DFT results

Formula, Symmetry, Theory, Remark, Relative energy vs. the Pmma polymorph [meV/atom]
GeSe, #216, PET-MAD-S 1.6 (machine-learned potential), doubtful: it includes the strain energy of another functional's geometry, 347.2
YPd₂Zn, #194, LAK, doubtful: it includes the strain energy of another functional's geometry, -118.8
TaRh, #62, SCAN, doubtful: it includes the strain energy of another functional's geometry, 43.08
FeMn, Pm-3m, DFT (LDA), doubtful: it includes the strain energy of another functional's geometry, 387.7
MoPd, #166, RPA@r²SCAN, -, 143.0
MoAg, R-3m, DFT (LDA), doubtful: it includes the strain energy of another functional's geometry, 16.93
NiIn₅, #140, SCAN, doubtful: it includes the strain energy of another functional's geometry, 8.62